First-principles data

Crystal  Space group  Case  Functional  Result
MgNiO2  R-3m  -  LDA  largest single-site spin moment (m_max) 1.495 μ_B
CoSnH₃  Cmcm, #63  +3% uniaxial strain along [001], other dimensions held  PBE+D3(BJ)  average nearest-neighbor distance 1.480 Å; min. H–1NN distance 0.917 Å; largest H–ligand distance in the first coordination shell 1.626 Å
CoAuIn₄  R3̄m, #166  -2.4% biaxial strain in the (10-10) plane  CHGNet 0.3.0 (machine-learned potential)  V/N 22 A^3/atom
FePd6Au  P4/mmm  +1% biaxial strain in the (110) plane  EAM (force field)  strain energy per atom 2.250 meV/atom; mean biaxial stress (tension positive) 2.444 GPa
NaAu2  Fd-3m  at 2.5 GPa  PBE  bulk modulus B 86 GPa
MgCdGa₄O₈  F4̄3m, #216  -  PBEsol  conduction-band effective mass 0.22 m_0
cubic MgPb₂TeO₆  -  +1% biaxial strain in the (001) plane, other dimensions held  PBE  average nearest-neighbor distance 2.150 Å; min. Pb–1NN distance 2.870 Å; largest Pb–ligand distance in the first coordination shell 2.884 Å
NbZrCrN₃  I4mm, #107  +1% biaxial strain in the (001) plane, other dimensions held  PBE  density of states within about 0.4 eV of the Fermi energy 0.407 states/eV per atom; strain energy per atom 4.058 meV/atom; mean biaxial stress (tension positive) 5.861 GPa